Relaxed structures from a DFT study of these cases:
- tricarbonyl(cycloheptatriene)molybdenum adsorbed on a full inhibitor layer of trimethoxy(propyl)silane (bound by Si(nPr)(OMe)3 → SiC5H13O2* + CH3O*; 1.7 per nm²) on bare TiN(100)
- the reaction Mo(cht)(CO)3 → Mo(cht)(CO)2* + CO* (Mo(cht)(CO)3 = tricarbonyl(cycloheptatriene)molybdenum) at a full inhibitor layer of trimethoxy(propyl)silane (bound by Si(nPr)(OMe)3 → SiC5H13O2* + CH3O*; 1.7 per nm²) on bare TiN(100)
- the reaction Mo(cht)(CO)3 → C10H7MoO3* + H* (by C-H scission, on the surface's metal atoms; Mo(cht)(CO)3 = tricarbonyl(cycloheptatriene)molybdenum) at a full inhibitor layer of trimethoxy(propyl)silane (bound by Si(nPr)(OMe)3 → SiC5H13O2* + CH3O*; 1.7 per nm²) on bare TiN(100)
- the reaction [CH3O]* + Mo(cht)(CO)3 → [CH3O]Mo(cht)(CO)2* + CO (Mo(cht)(CO)3 = tricarbonyl(cycloheptatriene)molybdenum) at a full inhibitor layer of trimethoxy(propyl)silane (bound by Si(nPr)(OMe)3 → SiC5H13O2* + CH3O*; 1.7 per nm²) on bare TiN(100)
- tricarbonyl(cycloheptatriene)molybdenum adsorbed on a full inhibitor layer of trimethoxy(propyl)silane (bound by Si(nPr)(OMe)3 → SiC5H13O2* + CH3O*; 1.7 per nm²), less one molecule per cell, on bare TiN(100)
- the reaction [CH3O]* + Mo(cht)(CO)3 → [CH3O]Mo(cht)(CO)2* + CO (Mo(cht)(CO)3 = tricarbonyl(cycloheptatriene)molybdenum) at a full inhibitor layer of trimethoxy(propyl)silane (bound by Si(nPr)(OMe)3 → SiC5H13O2* + CH3O*; 1.7 per nm²), less one molecule per cell, on bare TiN(100)
- the reaction Mo(cht)(CO)3 → C10H7MoO3* + H* (by C-H scission, on the surface's metal atoms; Mo(cht)(CO)3 = tricarbonyl(cycloheptatriene)molybdenum) at a full inhibitor layer of trimethoxy(propyl)silane (bound by Si(nPr)(OMe)3 → SiC5H13O2* + CH3O*; 1.7 per nm²), less one molecule per cell, on bare TiN(100)

They can include metastable forms and reference structures, such as a clean host or a free molecule. Learned potentials proposed many of the starting structures, and made any amorphous part.

A slab (C18H48N80O9Si3Ti80), relaxed in r2SCAN+rVV10 with the first 80 atoms held:
238
Lattice="13.3585 0 0 0 13.3585 0 0 0 25" pbc="T T F"
N 0 0 6
N 6.679 0 6
Ti 4.676 0.668 6
Ti 11.355 0.668 6
N 2.672 1.336 6
N 9.351 1.336 6
Ti 0.668 2.004 6
Ti 7.347 2.004 6
N 5.343 2.672 6
N 12.023 2.672 6
Ti 3.34 3.34 6
Ti 10.019 3.34 6
N 1.336 4.008 6
N 8.015 4.008 6
Ti 6.011 4.676 6
Ti 12.691 4.676 6
N 4.008 5.343 6
N 10.687 5.343 6
Ti 2.004 6.011 6
Ti 8.683 6.011 6
N 0 6.679 6
N 6.679 6.679 6
Ti 4.676 7.347 6
Ti 11.355 7.347 6
N 2.672 8.015 6
N 9.351 8.015 6
Ti 0.668 8.683 6
Ti 7.347 8.683 6
N 5.343 9.351 6
N 12.023 9.351 6
Ti 3.34 10.019 6
Ti 10.019 10.019 6
N 1.336 10.687 6
N 8.015 10.687 6
Ti 6.011 11.355 6
Ti 12.691 11.355 6
N 4.008 12.023 6
N 10.687 12.023 6
Ti 2.004 12.691 6
Ti 8.683 12.691 6
Ti 0 0 8.112
Ti 6.679 0 8.112
N 4.676 0.668 8.112
N 11.355 0.668 8.112
Ti 2.672 1.336 8.112
Ti 9.351 1.336 8.112
N 0.668 2.004 8.112
N 7.347 2.004 8.112
Ti 5.343 2.672 8.112
Ti 12.023 2.672 8.112
N 3.34 3.34 8.112
N 10.019 3.34 8.112
Ti 1.336 4.008 8.112
Ti 8.015 4.008 8.112
N 6.011 4.676 8.112
N 12.691 4.676 8.112
Ti 4.008 5.343 8.112
Ti 10.687 5.343 8.112
N 2.004 6.011 8.112
N 8.683 6.011 8.112
Ti 0 6.679 8.112
Ti 6.679 6.679 8.112
N 4.676 7.347 8.112
N 11.355 7.347 8.112
Ti 2.672 8.015 8.112
Ti 9.351 8.015 8.112
N 0.668 8.683 8.112
N 7.347 8.683 8.112
Ti 5.343 9.351 8.112
Ti 12.023 9.351 8.112
N 3.34 10.019 8.112
N 10.019 10.019 8.112
Ti 1.336 10.687 8.112
Ti 8.015 10.687 8.112
N 6.011 11.355 8.112
N 12.691 11.355 8.112
Ti 4.008 12.023 8.112
Ti 10.687 12.023 8.112
N 2.004 12.691 8.112
N 8.683 12.691 8.112
N 6.682 0.001 10.233
Ti 11.349 0.644 10.199
Ti 4.657 0.693 10.231
N 9.349 1.335 10.233
Ti 0.7 1.994 10.199
Ti 7.339 1.993 10.19
N 12.039 2.665 10.235
Ti 3.348 3.328 10.225
Ti 10.02 3.335 10.224
N 1.338 4.01 10.233
N 8.002 3.998 10.237
Ti 5.974 4.669 10.213
Ti 12.692 4.695 10.218
N 10.69 5.349 10.231
Ti 2.024 6.024 10.243
Ti 8.689 6.003 10.22
N 0.006 6.675 10.237
N 6.672 6.676 10.23
Ti 4.654 7.348 10.223
Ti 11.363 7.353 10.199
N 2.669 8.022 10.25
N 9.351 8.02 10.236
Ti 0.661 8.667 10.247
Ti 7.33 8.689 10.227
N 12.023 9.349 10.231
N 5.337 9.352 10.244
Ti 3.345 10 10.163
Ti 10.043 10.038 10.206
N 1.339 10.69 10.24
N 8.02 10.687 10.228
Ti 12.667 11.345 10.222
Ti 6.005 11.366 10.232
N 4.003 12.018 10.23
Ti 2.017 12.713 10.207
Ti 8.706 12.688 10.207
N 0.002 13.356 10.231
N 2.671 1.341 10.267
N 5.347 2.672 10.251
N 4.004 5.341 10.266
N 10.689 12.025 10.26
Ti 9.457 1.316 12.213
Ti 12.046 2.684 12.209
Ti 1.354 4.005 12.219
Ti 8.042 4.093 12.215
Ti 10.66 5.25 12.211
Ti 6.664 6.659 12.212
Ti 9.24 8.025 12.214
Ti 1.274 10.711 12.207
Ti 8.043 10.7 12.211
Ti 4.01 12.108 12.203
Ti 13.346 13.353 12.216
N 0.654 2.006 12.343
Ti 5.22 2.713 12.291
N 3.325 3.337 12.348
N 6.029 4.67 12.318
Ti 0.077 6.637 12.271
N 4.679 7.363 12.324
Ti 2.629 7.916 12.298
Ti 5.481 9.346 12.291
Ti 12.041 9.468 12.269
N 10.008 10.007 12.325
N 1.997 12.681 12.343
N 8.686 12.698 12.325
Ti 6.668 13.23 12.26
N 4.673 0.667 12.353
N 11.369 0.685 12.355
N 10.028 3.329 12.398
N 12.687 4.66 12.37
N 1.997 5.994 12.417
N 8.679 6.008 12.4
N 0.656 8.691 12.358
N 7.357 8.681 12.415
N 6.011 11.349 12.377
N 12.707 11.368 12.384
Ti 2.627 1.306 12.528
Ti 4.017 5.372 12.493
Ti 10.674 12.023 12.518
N 7.41 2.023 12.683
N 11.3 7.323 12.657
N 3.315 10.074 12.728
Si 7.112 1.782 14.331
Si 11.583 7.495 14.321
O 6.722 0.152 14.448
O 2.588 1.351 14.428
O 4.214 5.405 14.398
Si 3.483 9.789 14.39
O 10.574 11.983 14.405
O 11.886 9.124 14.482
O 5.723 2.637 14.605
O 13.037 6.728 14.634
O 2.689 8.34 14.571
O 5.119 9.497 14.562
H 5.621 6.88 14.691
H 6.204 5.211 14.926
H 9.275 7.151 14.948
H 2.153 3.293 14.979
H 9.386 3.832 14.958
H 9.446 10.344 14.955
H 8.608 11.919 15.036
H 3.038 12.082 14.961
H 4.736 0.134 15.056
H 0.79 2.146 15.075
H 12.388 4.803 15.141
H 0.778 5.062 15.074
C 5.333 5.877 15.057
H 12.736 10.859 15.099
H 5.599 11.935 15.059
C 1.879 2.247 15.215
C 9.58 11.417 15.187
H 6.807 8.639 15.33
C 5.686 12.998 15.279
H 9.248 1.349 15.35
C 13.19 5.512 15.369
H 2.461 6.48 15.369
H 0.369 9.385 15.376
C 12.724 9.814 15.406
C 10.218 6.993 15.493
H 1.759 11.076 15.511
C 2.855 11.148 15.511
C 8.423 2.026 15.624
H 4.352 3.65 15.716
H 10.253 5.909 15.654
C 2.554 7.504 15.718
C 6.012 9.314 15.652
C 5.053 2.831 15.855
C 8.971 3.427 15.89
H 6.463 10.268 15.936
H 4.509 1.931 16.136
H 5.154 5.972 16.141
H 8.159 4.103 16.184
H 2.096 2.091 16.282
H 3.445 7.564 16.347
H 1.676 7.805 16.295
H 9.831 11.494 16.258
H 5.947 13.137 16.333
H 13.208 5.722 16.441
H 12.315 9.746 16.416
H 5.501 8.881 16.516
H 8.023 1.601 16.557
H 5.782 3.089 16.629
H 10.099 8.809 16.649
H 10.881 2.763 16.659
C 10.161 7.732 16.838
C 10.05 3.404 16.967
C 3.342 11.319 16.957
H 4.436 11.308 16.993
H 10.448 4.399 17.178
H 12.295 7.682 17.277
H 3.042 12.314 17.301
H 9.235 7.461 17.358
H 3.171 9.277 17.696
C 11.342 7.439 17.756
H 9.654 3.002 17.903
H 1.708 10.237 17.885
C 2.8 10.277 17.926
H 11.375 6.383 18.032
H 11.279 8.023 18.677
H 3.087 10.506 18.954

A slab (C28H56MoN80O12Si3Ti80), relaxed in r2SCAN+rVV10 with the first 80 atoms held:
260
Lattice="13.3585 0 0 0 13.3585 0 0 0 30" pbc="T T F"
N 0 0 6
N 6.679 0 6
Ti 4.676 0.668 6
Ti 11.355 0.668 6
N 2.672 1.336 6
N 9.351 1.336 6
Ti 0.668 2.004 6
Ti 7.347 2.004 6
N 5.343 2.672 6
N 12.023 2.672 6
Ti 3.34 3.34 6
Ti 10.019 3.34 6
N 1.336 4.008 6
N 8.015 4.008 6
Ti 6.011 4.676 6
Ti 12.691 4.676 6
N 4.008 5.343 6
N 10.687 5.343 6
Ti 2.004 6.011 6
Ti 8.683 6.011 6
N 0 6.679 6
N 6.679 6.679 6
Ti 4.676 7.347 6
Ti 11.355 7.347 6
N 2.672 8.015 6
N 9.351 8.015 6
Ti 0.668 8.683 6
Ti 7.347 8.683 6
N 5.343 9.351 6
N 12.023 9.351 6
Ti 3.34 10.019 6
Ti 10.019 10.019 6
N 1.336 10.687 6
N 8.015 10.687 6
Ti 6.011 11.355 6
Ti 12.691 11.355 6
N 4.008 12.023 6
N 10.687 12.023 6
Ti 2.004 12.691 6
Ti 8.683 12.691 6
Ti 0 0 8.112
Ti 6.679 0 8.112
N 4.676 0.668 8.112
N 11.355 0.668 8.112
Ti 2.672 1.336 8.112
Ti 9.351 1.336 8.112
N 0.668 2.004 8.112
N 7.347 2.004 8.112
Ti 5.343 2.672 8.112
Ti 12.023 2.672 8.112
N 3.34 3.34 8.112
N 10.019 3.34 8.112
Ti 1.336 4.008 8.112
Ti 8.015 4.008 8.112
N 6.011 4.676 8.112
N 12.691 4.676 8.112
Ti 4.008 5.343 8.112
Ti 10.687 5.343 8.112
N 2.004 6.011 8.112
N 8.683 6.011 8.112
Ti 0 6.679 8.112
Ti 6.679 6.679 8.112
N 4.676 7.347 8.112
N 11.355 7.347 8.112
Ti 2.672 8.015 8.112
Ti 9.351 8.015 8.112
N 0.668 8.683 8.112
N 7.347 8.683 8.112
Ti 5.343 9.351 8.112
Ti 12.023 9.351 8.112
N 3.34 10.019 8.112
N 10.019 10.019 8.112
Ti 1.336 10.687 8.112
Ti 8.015 10.687 8.112
N 6.011 11.355 8.112
N 12.691 11.355 8.112
Ti 4.008 12.023 8.112
Ti 10.687 12.023 8.112
N 2.004 12.691 8.112
N 8.683 12.691 8.112
Ti 7.335 2.001 10.128
Ti 4.67 0.697 10.226
Ti 11.36 0.658 10.223
N 9.343 1.337 10.246
Ti 0.676 1.983 10.218
N 5.35 2.674 10.248
Ti 3.347 3.326 10.218
Ti 10.029 3.326 10.223
N 1.336 4.004 10.235
N 8.002 3.997 10.245
Ti 5.972 4.667 10.211
Ti 12.685 4.671 10.228
N 10.689 5.344 10.232
Ti 2.023 6.026 10.239
Ti 8.687 6.002 10.222
N 0.005 6.666 10.234
N 6.672 6.678 10.231
Ti 11.366 7.348 10.194
Ti 4.658 7.353 10.219
N 2.67 8.024 10.248
N 9.351 8.015 10.236
Ti 0.661 8.665 10.241
Ti 7.33 8.698 10.229
N 12.022 9.349 10.241
N 5.338 9.36 10.246
Ti 3.348 10.004 10.161
Ti 10.035 10.025 10.211
N 1.342 10.688 10.237
N 8.021 10.693 10.223
Ti 6.018 11.373 10.24
Ti 12.672 11.352 10.239
N 4.008 12.023 10.233
Ti 2.01 12.72 10.198
Ti 8.693 12.696 10.216
N 0 13.352 10.229
N 6.684 0.014 10.252
N 2.67 1.342 10.26
N 12.033 2.661 10.253
N 4.002 5.344 10.262
N 10.684 12.026 10.271
Ti 9.426 1.329 12.237
Ti 1.351 3.997 12.218
Ti 8.035 4.084 12.226
Ti 10.655 5.246 12.209
Ti 6.665 6.66 12.212
Ti 9.24 8.023 12.215
Ti 1.276 10.709 12.206
Ti 8.038 10.712 12.224
Ti 4.022 12.114 12.202
N 4.677 0.673 12.347
N 11.342 0.66 12.331
N 0.666 1.999 12.324
Ti 5.206 2.722 12.3
Ti 12.034 2.668 12.314
N 3.323 3.343 12.336
N 6.024 4.673 12.315
Ti 0.088 6.625 12.27
N 4.684 7.374 12.314
Ti 2.631 7.921 12.295
Ti 5.482 9.356 12.294
Ti 12.049 9.461 12.283
N 10.018 9.998 12.312
N 2.027 12.677 12.286
N 8.675 12.716 12.318
Ti 0.007 13.33 12.275
Ti 6.679 13.269 12.302
N 10.02 3.334 12.366
N 12.685 4.656 12.365
N 2.001 5.993 12.41
N 8.675 6.004 12.406
N 0.658 8.686 12.354
N 7.357 8.684 12.413
N 6.018 11.375 12.389
N 12.691 11.351 12.39
Ti 10.653 12.017 12.408
Ti 2.637 1.308 12.518
Ti 4.014 5.383 12.477
N 11.289 7.309 12.655
N 3.313 10.085 12.73
N 7.45 2.087 12.867
Si 11.623 7.435 14.31
H 8.891 10.358 14.311
O 2.588 1.385 14.393
O 4.219 5.456 14.374
Si 3.482 9.796 14.393
Si 6.968 1.932 14.478
O 11.885 2.362 14.549
O 5.444 2.598 14.516
O 11.937 9.061 14.499
O 5.121 9.528 14.545
O 0.452 13.003 14.493
O 6.741 0.266 14.571
O 13.092 6.674 14.559
O 2.709 8.333 14.559
O 10.229 11.912 14.554
H 5.746 6.809 14.659
H 8.164 11.955 14.751
H 1.932 3.268 14.919
H 6.176 5.104 14.937
C 9.016 11.285 14.899
H 0.722 1.984 15.039
C 5.361 5.841 15.04
H 2.984 12.07 15.017
C 11.515 1.373 15.129
H 9.331 3.86 15.114
H 0.84 5.041 15.101
H 8.848 8.299 15.1
H 0.517 9.299 15.149
C 12.782 12.96 15.08
H 4.759 0.084 15.164
C 1.78 2.201 15.174
H 12.454 4.764 15.15
H 5.744 11.961 15.187
H 9.869 6.01 15.297
H 2.425 6.479 15.35
H 6.789 8.626 15.277
H 3.893 3.556 15.417
C 13.241 5.492 15.356
C 5.745 13.03 15.399
C 12.861 9.535 15.476
C 10.413 6.905 15.62
C 5.987 9.266 15.638
H 12.721 10.611 15.572
H 1.761 11.015 15.588
C 2.853 11.118 15.552
C 4.663 2.847 15.689
C 2.57 7.494 15.704
H 9.882 2.412 15.903
H 9.018 10.947 15.938
H 4.224 1.92 16.048
C 7.764 2.665 16.008
C 9.176 3.231 16
C 9.431 8.02 15.989
H 6.424 10.197 16.012
Mo 11.166 13.144 16.027
H 5.176 5.981 16.119
H 2.024 2.094 16.242
H 7.09 3.485 16.281
H 3.478 7.511 16.309
H 1.721 7.826 16.307
H 9.993 8.918 16.259
H 13.244 5.761 16.416
H 12.666 9.065 16.447
H 5.286 3.289 16.468
H 10.975 6.608 16.514
H 5.465 8.759 16.452
H 5.977 13.197 16.457
H 7.662 1.931 16.821
H 7.802 6.846 16.824
C 3.374 11.277 16.988
H 4.462 11.388 16.991
C 8.485 7.647 17.122
C 9.488 4.017 17.265
H 10.527 4.354 17.278
H 8.849 4.898 17.353
H 7.881 8.501 17.436
H 2.976 12.217 17.387
H 0.157 0.266 17.694
H 3.492 9.208 17.658
H 8.465 12.647 17.676
C 9.536 12.645 17.847
C 12.521 13.206 17.83
H 1.915 9.949 17.893
C 2.991 10.14 17.925
C 10.128 0.545 18.012
C 11.516 0.832 18.026
H 9.46 1.396 17.993
H 11.792 1.881 18.032
H 9.045 7.3 17.995
H 9.393 10.53 18.005
H 0.083 11.307 18.094
C 10.113 11.341 18.076
H 9.324 3.412 18.161
C 11.38 10.966 18.373
H 11.553 9.904 18.527
C 12.577 11.846 18.503
H 3.257 10.371 18.957
H 12.814 11.99 19.569
O 5.478 1.167 20.201
C 5.384 1.443 21.289

A slab (C27H56MoN80O11Si3Ti80), relaxed in r2SCAN+rVV10 with the first 80 atoms held:
258
Lattice="13.3585 0 0 0 13.3585 0 0 0 30" pbc="T T F"
N 0 0 6
N 6.679 0 6
Ti 4.676 0.668 6
Ti 11.355 0.668 6
N 2.672 1.336 6
N 9.351 1.336 6
Ti 0.668 2.004 6
Ti 7.347 2.004 6
N 5.343 2.672 6
N 12.023 2.672 6
Ti 3.34 3.34 6
Ti 10.019 3.34 6
N 1.336 4.008 6
N 8.015 4.008 6
Ti 6.011 4.676 6
Ti 12.691 4.676 6
N 4.008 5.343 6
N 10.687 5.343 6
Ti 2.004 6.011 6
Ti 8.683 6.011 6
N 0 6.679 6
N 6.679 6.679 6
Ti 4.676 7.347 6
Ti 11.355 7.347 6
N 2.672 8.015 6
N 9.351 8.015 6
Ti 0.668 8.683 6
Ti 7.347 8.683 6
N 5.343 9.351 6
N 12.023 9.351 6
Ti 3.34 10.019 6
Ti 10.019 10.019 6
N 1.336 10.687 6
N 8.015 10.687 6
Ti 6.011 11.355 6
Ti 12.691 11.355 6
N 4.008 12.023 6
N 10.687 12.023 6
Ti 2.004 12.691 6
Ti 8.683 12.691 6
Ti 0 0 8.112
Ti 6.679 0 8.112
N 4.676 0.668 8.112
N 11.355 0.668 8.112
Ti 2.672 1.336 8.112
Ti 9.351 1.336 8.112
N 0.668 2.004 8.112
N 7.347 2.004 8.112
Ti 5.343 2.672 8.112
Ti 12.023 2.672 8.112
N 3.34 3.34 8.112
N 10.019 3.34 8.112
Ti 1.336 4.008 8.112
Ti 8.015 4.008 8.112
N 6.011 4.676 8.112
N 12.691 4.676 8.112
Ti 4.008 5.343 8.112
Ti 10.687 5.343 8.112
N 2.004 6.011 8.112
N 8.683 6.011 8.112
Ti 0 6.679 8.112
Ti 6.679 6.679 8.112
N 4.676 7.347 8.112
N 11.355 7.347 8.112
Ti 2.672 8.015 8.112
Ti 9.351 8.015 8.112
N 0.668 8.683 8.112
N 7.347 8.683 8.112
Ti 5.343 9.351 8.112
Ti 12.023 9.351 8.112
N 3.34 10.019 8.112
N 10.019 10.019 8.112
Ti 1.336 10.687 8.112
Ti 8.015 10.687 8.112
N 6.011 11.355 8.112
N 12.691 11.355 8.112
Ti 4.008 12.023 8.112
Ti 10.687 12.023 8.112
N 2.004 12.691 8.112
N 8.683 12.691 8.112
Ti 7.335 2.002 10.129
Ti 4.67 0.697 10.227
Ti 11.36 0.657 10.223
N 9.343 1.337 10.245
Ti 0.676 1.983 10.217
N 5.35 2.674 10.248
Ti 3.347 3.326 10.217
Ti 10.029 3.326 10.223
N 1.336 4.004 10.234
N 8.002 3.997 10.244
Ti 5.971 4.667 10.211
Ti 12.685 4.671 10.228
N 10.689 5.344 10.232
Ti 2.023 6.026 10.238
Ti 8.688 6.002 10.222
N 0.005 6.666 10.233
N 6.672 6.679 10.231
Ti 11.366 7.349 10.194
Ti 4.657 7.353 10.219
N 2.67 8.024 10.248
N 9.351 8.015 10.236
Ti 0.661 8.665 10.241
Ti 7.33 8.699 10.229
N 12.022 9.349 10.241
N 5.338 9.36 10.246
Ti 3.348 10.004 10.161
Ti 10.035 10.025 10.211
N 1.342 10.688 10.237
N 8.021 10.693 10.223
Ti 6.019 11.373 10.241
Ti 12.672 11.352 10.239
N 4.008 12.023 10.234
Ti 2.01 12.72 10.198
Ti 8.693 12.696 10.216
N 0 13.352 10.229
N 6.684 0.014 10.253
N 2.67 1.342 10.259
N 12.033 2.66 10.253
N 4.002 5.344 10.262
N 10.685 12.026 10.27
Ti 9.427 1.329 12.237
Ti 1.351 3.997 12.217
Ti 8.035 4.085 12.225
Ti 10.655 5.246 12.209
Ti 6.664 6.66 12.212
Ti 9.24 8.023 12.215
Ti 1.277 10.709 12.206
Ti 8.038 10.713 12.224
Ti 4.022 12.114 12.202
N 4.678 0.672 12.348
N 11.343 0.66 12.33
N 0.666 1.999 12.323
Ti 5.205 2.721 12.3
Ti 12.033 2.668 12.314
N 3.322 3.342 12.334
N 6.024 4.674 12.316
Ti 0.087 6.625 12.269
N 4.684 7.373 12.316
Ti 2.631 7.921 12.296
Ti 5.483 9.356 12.294
Ti 12.049 9.461 12.282
N 10.019 9.998 12.312
N 2.027 12.677 12.287
N 8.675 12.716 12.318
Ti 0.007 13.33 12.275
Ti 6.68 13.27 12.302
N 10.019 3.334 12.366
N 12.685 4.656 12.364
N 2 5.993 12.409
N 8.675 6.004 12.406
N 0.658 8.685 12.354
N 7.357 8.684 12.413
N 6.019 11.375 12.39
N 12.692 11.351 12.39
Ti 10.653 12.017 12.409
Ti 2.637 1.308 12.518
Ti 4.013 5.382 12.477
N 11.29 7.309 12.654
N 3.314 10.085 12.731
N 7.448 2.088 12.861
Si 11.623 7.435 14.308
H 8.901 10.35 14.316
O 2.587 1.39 14.391
O 4.204 5.444 14.375
Si 3.484 9.796 14.394
Si 6.972 1.94 14.474
O 5.443 2.594 14.518
O 11.937 9.061 14.499
O 5.123 9.529 14.545
O 0.455 13.009 14.495
O 6.756 0.273 14.579
O 11.884 2.359 14.55
O 13.094 6.675 14.558
O 2.711 8.333 14.56
O 10.231 11.912 14.553
H 5.698 6.822 14.698
H 8.165 11.946 14.741
H 1.959 3.28 14.92
H 6.17 5.12 14.918
C 9.019 11.281 14.898
H 0.723 2.016 15.018
H 2.986 12.068 15.016
C 11.516 1.37 15.13
H 9.384 3.833 15.099
H 12.458 4.764 15.148
H 0.845 5.044 15.099
C 5.34 5.835 15.05
H 8.844 8.292 15.1
H 0.517 9.301 15.145
C 12.785 12.962 15.083
H 4.773 0.083 15.167
C 1.783 2.215 15.167
H 5.765 11.967 15.199
H 9.87 6.007 15.29
H 6.778 8.606 15.284
C 13.245 5.493 15.354
H 2.431 6.483 15.362
C 5.76 13.036 15.407
H 3.925 3.576 15.454
C 12.862 9.534 15.475
C 10.412 6.902 15.616
C 5.991 9.269 15.636
H 12.719 10.61 15.573
H 1.766 11.014 15.596
C 2.857 11.117 15.555
C 4.672 2.831 15.701
C 2.573 7.5 15.71
H 9.873 2.377 15.912
H 9.018 10.953 15.939
H 4.198 1.908 16.026
C 7.766 2.707 15.99
C 9.197 3.222 15.991
C 9.429 8.014 15.987
H 6.449 10.198 15.989
Mo 11.168 13.14 16.029
H 5.156 5.932 16.134
H 2.011 2.097 16.237
H 7.114 3.559 16.216
H 3.481 7.523 16.315
H 1.723 7.834 16.31
H 9.99 8.913 16.257
H 13.247 5.762 16.414
H 12.67 9.062 16.445
H 5.31 3.22 16.496
H 10.974 6.602 16.51
H 5.465 8.789 16.464
H 5.988 13.209 16.465
H 7.624 2.01 16.83
H 7.805 6.835 16.825
C 3.387 11.281 16.986
H 4.476 11.384 16.981
C 8.486 7.638 17.122
C 9.525 4.01 17.252
H 10.574 4.318 17.265
H 8.91 4.908 17.331
H 7.879 8.491 17.436
H 2.999 12.226 17.381
H 0.161 0.264 17.698
H 3.498 9.217 17.676
H 8.465 12.64 17.693
C 12.525 13.203 17.832
H 1.925 9.968 17.909
C 3.002 10.154 17.935
C 9.538 12.637 17.854
C 10.13 0.538 18.013
C 11.518 0.827 18.026
H 9.461 1.388 17.991
H 11.793 1.876 18.028
H 9.048 7.295 17.994
H 9.398 10.522 18.003
H 0.087 11.304 18.087
C 10.117 11.335 18.076
H 9.343 3.416 18.151
C 11.386 10.96 18.367
H 11.561 9.898 18.513
C 12.582 11.841 18.5
H 3.273 10.395 18.964
H 12.822 11.98 19.566
